optB88-vdW//rev-vdW-DF2 run on CH2CH* on Mo(111) (remark: the same calculation in rev-vdW-DF2 missed its lab check) finished: formation energy relative to CH4(g) and H2(g) = 1.31 eV
HSE06 (relaxed in HSE06) run on one excess H2O in molecular or dissociated (2 OH) form in a-InGaZnO (In/Ga/Zn = 1/3/2), at a site beside a void where it rests at charge 0 as two hydroxyls, with O bonded to Ga at 1.86 Å, Zn at 1.94 Å, and O bonded to Ga at 1.87 Å, Fermi level at the conduction band minimum, against water vapour (remark: a learned potential made the glass; not checked against measurements, and a related check on crystals missed; without dispersion; one site in one model) finished: formation energy of the defect in the 0 charge state = -0.87 eV
RPBE//rev-vdW-DF2 run on Al/Co-terminated CoAl(110) with adsorbed CCN (remark: the same calculation in rev-vdW-DF2 missed its lab check) finished: formation energy taking CH4(g), NH3(g) and H2(g) as reference states = 4.40 eV
optB88-vdW//rev-vdW-DF2 run on N/Ti-terminated TiN(100) with adsorbed Ti(NH)Cl (remark: the same calculation in rev-vdW-DF2 missed its lab check) finished: ΔE_form (ref. Ti(s), HCl(g), NH3(g), H2(g)) = -2.72 eV
r²SCAN run on a-InGaZnO (In:Ga:Zn = 4:1:1) with one O atom replaced by N, oxygen position formerly bound to gallium (1.98 Å) and indium (2.11, 2.23, 2.43 Å), electron chemical potential at the CBM, atomic references ½N2 and ½O2 (remark: a learned potential made the glass; not checked against measurements, and a related check on crystals missed; one site in one model) finished: formation energy of the defect in the +1 charge state = 5.51 eV, formation energy of the defect in the -1 charge state = 4.52 eV
HSE06 (relaxed in HSE06) run on a-InGaZnO (In:Ga:Zn = 2:1:2) with one O atom replaced by F, O site coordinated by one Zn (1.88 Å), one Ga (2.07 Å) and two In (2.16, 2.34 Å) in the pristine host, Fermi level at CBM, relative to ½F2 and ½O2 (remark: a learned potential made the glass; not checked against measurements; one site in one model) finished: formation energy of the defect in the +1 charge state = -1.03 eV, formation energy of the defect in the -1 charge state = 0.04 eV
RPBE//rev-vdW-DF2 run on Pt(cyclo[C(CH2)CHCHCHCH])(CH3)3 adsorbed on Si-terminated PtSi(011) (axes b < a < c) (remark: the same calculation in rev-vdW-DF2 missed its lab check; a pose with a barely broken bond is lower; some starts fell apart, so it may be short-lived) finished: formation energy referenced to solid Pt and gas-phase CH4 and H2 = 10.65 eV
DD-PBE0 run on O-site N in amorphous In-Ga mixed oxide ([In]:[Ga] = 1:2), at an O site with original Ga–O bond lengths of 1.87, 1.88 and 2.04 Å, EF at the CBM, referenced to ½N2 and ½O2 (remark: a learned potential made the glass; not checked against measurements, and a related check on crystals missed; one site in one model) finished: formation energy of the defect in the +1 charge state = 5.63 eV, formation energy of the defect in the -1 charge state = 3.09 eV